DFT results

| compound | system | method | Mo 5s AO contribution to the excess-electron MO (optimized anion) [%] | Mo 4d AO contribution to the excess-electron MO (optimized anion) [%] | fraction of the excess-electron orbital not spanned by the occupied free-atom shells at the anion equilibrium geometry [%] | RMS orbital radius of the additional electron in the relaxed negative ion [angstrom] |
|---|---|---|---|---|---|---|
| gaseous Mo(CO)(PF3) | name: carbonyl(trifluorophosphine)molybdenum | ωB97M-V//ωB97X-D3(BJ) | 56 | 33 | 8 | 2.1 |